Calculated properties

At the r2SCAN meta-GGA level, monoclinic RbAg3Nb4O12 (space group C2/m, monoclinic) shows a mean atomic volume of 15.0 Å³ per atom. At the r2SCAN meta-GGA level, rhombohedral NaSiB3 (space group R-3m, rhombohedral) shows a mean atomic volume of 11.8 Å³ per atom. At the DFT (PBE) level, orthorhombic Os2Rh (space group Cmcm, orthorhombic) shows a mean atomic volume of 14.1 Å³ per atom. According to r2SCAN meta-GGA, orthorhombic DyReSi2 (space group Cmcm, orthorhombic) has a mean atomic volume of 17.8 Å³ per atom. At the r²SCAN+rVV10 level, tetragonal K5Sb2Br (space group I4/mcm, tetragonal) shows a mean atomic volume of 36.8 Å³ per atom. At the r²SCAN+rVV10 level, tetragonal Ca2H2Te (space group I4/mmm, tetragonal) shows a mean atomic volume of 18.7 Å³ per atom. At the r2SCAN meta-GGA level, La2YbTh (space group P4/mmm) shows a mean atomic volume of 34.5 Å³ per atom. At the r²SCAN+rVV10 level, orthorhombic ordered Rb0.5Na0.5As (space group C2221, orthorhombic) shows a mean atomic volume of 30.3 Å³ per atom. According to r2SCAN meta-GGA, orthorhombic ScGeH (space group Pnma, orthorhombic) has a mean atomic volume of 13.2 Å³ per atom. At the DFT (PBEsol) level, tetragonal Cs3Cd2I2Br5 (space group I4/mmm, tetragonal) shows a mean atomic volume of 37.2 Å³ per atom. According to DFT (PBE), cubic CaPtH3 (space group Pm-3m, cubic) has a mean atomic volume of 10.5 Å³ per atom. At the r²SCAN+D4 level, monoclinic MoNO3(AsO4) (space group C2, monoclinic) shows a mean atomic volume of 14.3 Å³ per atom.